First-principles data

## Y6BiP3Se2 in C2/m
r2SCAN results
colour CIELAB (L*): 59
colour CIELAB (a*): 1
colour CIELAB (b*): -5
colour CIELAB (C*): 5

## SrNi2Zn in R-3m
r2SCAN results
colour CIELAB (L*): 77
colour CIELAB (a*): -2
colour CIELAB (b*): -2
colour CIELAB (C*): 3

## CaAu2Si in Cmcm
r2SCAN results
colour CIELAB (L*): 72
colour CIELAB (a*): 0.00
colour CIELAB (b*): -6
colour CIELAB (C*): 6

## Sr2PdAg2 in C2/m
r2SCAN results
colour CIELAB (L*): 78
colour CIELAB (a*): -3
colour CIELAB (b*): 7
colour CIELAB (C*): 8

## Ti4ZnN2 in Cmcm
r2SCAN results
colour CIELAB (L*): 77
colour CIELAB (a*): 0.00
colour CIELAB (b*): 5
colour CIELAB (C*): 5

## Hf2Ir3Zn2 in C2/m
r2SCAN results
colour CIELAB (L*): 76
colour CIELAB (a*): -2
colour CIELAB (b*): 7
colour CIELAB (C*): 7

## LaMg2Zn4 in I4/mmm
r2SCAN results
colour CIELAB (L*): 89
colour CIELAB (a*): -2
colour CIELAB (b*): 3
colour CIELAB (C*): 3

## CuPtAsS2 in Cmc21
r2SCAN results
colour CIELAB (L*): 71
colour CIELAB (a*): 2
colour CIELAB (b*): 1
colour CIELAB (C*): 2

## CaAgGa4 in Cmcm
r2SCAN results
colour CIELAB (L*): 88
colour CIELAB (a*): -1
colour CIELAB (b*): 2
colour CIELAB (C*): 2

## Ba2Pd3AuGe4 in P-4m2
r2SCAN results
colour CIELAB (L*): 81
colour CIELAB (a*): -4
colour CIELAB (b*): 18
colour CIELAB (C*): 18

## LaRhTl in P-62m
r2SCAN results
colour CIELAB (L*): 78
colour CIELAB (a*): -1
colour CIELAB (b*): 0.00
colour CIELAB (C*): 1

## La5Ru2Au in I4/mcm
r2SCAN results
colour CIELAB (L*): 82
colour CIELAB (a*): 1
colour CIELAB (b*): 3
colour CIELAB (C*): 3